Calculated properties

clean InP(110) surface, surface In atom (bonded to 3 P, and to N of the adsorbate; 0.3 Å below the adsorbate-free surface's top heavy atom) beside intact adsorbed SiMe3(NHSiMe3), surface coverage 0.68 nm⁻² | r2SCAN+rVV10 | d_min(In–P) 2.54 angstrom | longest In–P bond 2.58 angstrom | distance from surface In to the bonded N atom of the adsorbate 2.50 angstrom